DFT results

compound; system; method; remark; E_form, charge state 0 [eV]; E_form, charge state -2 [eV]
interstitially incorporated O₂ molecule in amorphous indium-zinc oxide (In:Zn molar ratio of 2:1); at a site beside a void where it rests at charge 0 as a triplet O2 molecule, with O bonded to Zn at 2.18 Å, In at 2.62 Å, and O bonded to In at 2.59 Å, Fermi level at the conduction band minimum, against O2 gas; HSE06 (relaxed in HSE06); "a learned potential made the glass; not checked against measurements, and a related check on crystals missed; without dispersion; one site in one model"; 2.03; 1.11